First-principles data

Crystal, Symmetry, System, Functional, Remark, Result
CH₂-bridged OSG (SiCOH) with CH₂ at 25% of the bridging sites (modeled as Si₃₂C₁₆O₄₈H₃₂), -, "reaction Si-C + H2S → Si-SH + H-C of one molecule with one Si-C bond, one bond chosen for product stability, 1.9 Å long, coordination 1 O + 3 C at the attacked Si and 2 H + 2 Si at the leaving C, angles to the bond at that C 108°, 109°, 117°", r2SCAN+rVV10, "barely checked against measurements; the glass is a bond-switching model; probably about 0.2 eV too low, to judge by coupled cluster on molecules", energy of the transition state with respect to the separated reactants (free molecule and glass) 2.52 eV; activation energy relative to the molecule's lowest-energy state next to the bond 2.66 eV
alpha-Al₂O₃, R-3c, "germanium atom occupying an aluminum lattice site neighboring a hafnium atom occupying an aluminum lattice site, charge +1, spin 1/2, about C3 symmetry, nucleus: O with 4 Al at 1.86 to 1.98 Å, 4.91 Å from the atom with the most spin, mean of 3 alike", r2SCAN on HSE06 geometries, this charge is never the stable one, ¹⁷O quadrupole coupling constant 2.77 MHz; net unpaired spin inside the atomic Voronoi polyhedron 0.005 electrons
Pd(100) + 19.8 Cl/nm² (adsorbed on the bare surface), -, "removal of one surface atom as Pd(g), cell area 1.21 nm²", r2SCAN+rVV10, "not checked against measurements; a rebuilt layer, which a real surface needn't reach; an upper bound; its electronic state is in doubt; r2SCAN+rVV10's magnetism here may be an artefact", "energy of removal at the most favourable site found, using surface ligands where any are needed 4.79 eV"
hydroxylated (101) face of α-cristobalite SiO₂ with 4.9 OH nm⁻² present as single silanols, -, "band of the antisymmetric C-H stretch of CH3 bonded to N (the lower in wavenumber of 2 such; 5 modes per cell) at the reacting site after the step B-O-H* + Hf(NMe2)4 → B-O-Hf(NMe2)3* + HNMe2 (earlier: BCl3 binds at O-H and loses Cl as HCl, then H2O replaces the grafted group's Cl with OH, releasing HCl (twice)), simulation cell of 1.6 nm²", rev-vdW-DF2, such values missed their lab check in r2SCAN+rVV10; the product may have lower forms, ω_harm (intensity-weighted mean) 2902 cm-1
subsurface interstitial Cl under the Si-terminated NbSi2(10-12) surface, -, "1.0 Cl atoms/nm², most stable site 2.15 to 4.3 Å deep", RPBE on rescaled rev-vdW-DF2 geometries, "the same calculation in rev-vdW-DF2 missed its lab check on pure metals; metastable, as a structure with a displaced host atom lies over 1 eV lower; reference state: a host atom moved far off its site", E − E(Cl on surface) 7.45 eV
SiH₂Cl–Cl bond-breaking step SiH₂Cl₂* → SiH₂Cl* + Cl* on Si-terminated CoSi₂(111) with 1.8 PF₃ nm⁻² preadsorbed, -, A = 1.12 nm², RPBE//rev-vdW-DF2, "the reactant is unbound in this method, so this means little", activation energy (Ea) relative to the adsorbed reactant state 0.94 eV
"Cs single atom on pristine GaSe monolayer, free-standing", -, -, r2SCAN+rVV10, not checked against measurements; may not be converged, penetration barrier through the sheet from the landing site 4.71 eV
reaction Ir(cod)(Cp)* → Ir(cod)* + (Cp)* on Ir(111) precovered with 1.2 (Cp) per nm², -, "1.61 nm² cell, cod: 1,5-cyclooctadiene", harmonic transition-state theory on optB88-vdW//rev-vdW-DF2, "the same calculation in rev-vdW-DF2 missed its lab check on clean surfaces' barriers; DFT didn't follow the whole path; may be too fast, as any rise to the separated fragments isn't counted", log10 kf(200 °C) in s⁻¹ 0.9; log10 kf(300 °C) in s⁻¹ 2.9; log10 kf(400 °C) in s⁻¹ 4.3
HfO₂, -, "PKA on the Hf sublattice, P2₁/c baddeleyite, a < b < c, β = 99°, CN = 7 (O), 192-atom box at 0 K, primary knock-on aimed ~3° off [001], 31° from any bond direction, straight-line track 1.1 Å from the O atom lying 1.8 Å ahead, E_PKA = 39.1 eV, single trajectory", r2SCAN molecular dynamics, -, potential energy relative to the perfect crystal at 93.3 fs 25.90 eV; potential energy relative to the perfect crystal at 139.5 fs 27.65 eV; potential energy relative to the perfect crystal at 205.9 fs 24.38 eV; potential energy relative to the perfect crystal at 308.85 fs 20.56 eV; potential energy relative to the perfect crystal at 462.59 fs 18.82 eV; potential energy relative to the perfect crystal at 695.09 fs 15.63 eV
the reaction SiH2I2* → SiH2I* + I* on Ni/Si-terminated NiSi(111) precovered with 7.8 Ni per nm², -, 1.16 nm² cell, rev-vdW-DF2, "this method missed its lab check on clean surfaces' barriers; a bond is so stretched that an adsorbate may be little more than its pieces; the path may rise further; only an estimate, as no saddle converged; further bonds break past the saddle", ETS − E(separately adsorbed products) 0.38 eV
amorphous InGaZnO4 of low density (4.75 g/cm³), -, "Zn atom (neighbours O at 2.05, 2.06, 2.07, 2.08 and 2.17 Å; nearest metal Ga at 2.82 Å; 3.05 Å from the defect) at an O vacancy with one H 3.6 Å away (charge 0; as H on metal; the missing O was bonded to 1 In, 2 Ga and 1 Zn; the metals nearest to the vacant site are Ga at 1.8 Å, Zn at 2.7 Å, Ga at 3.0 Å, Ga at 3.4 Å and Ga at 3.7 Å)", r2SCAN meta-GGA, not checked against measurements; a learned potential made the glass; the isotropic part lacks core polarization; this form is never the stable one in HSE06, contact hyperfine coupling to the Zn-67 nucleus 9.7 MHz; ⁶⁷Zn hyperfine tensor eigenvalue closest to zero 8.9 MHz; intermediate-magnitude principal value of the ⁶⁷Zn hyperfine tensor 9.5 MHz; zinc-67 principal hyperfine parameter A of largest magnitude 10.6 MHz
a-InZnO (In:Zn = 5:1), -, "O atom (bonded to 4 In at 2.09 to 2.51 Å), defect-free quenched configuration #6", r2SCAN with semicore states, such values missed their lab check; a learned potential made the glass, oxygen-17 quadrupolar coupling C_Q -3.13 MHz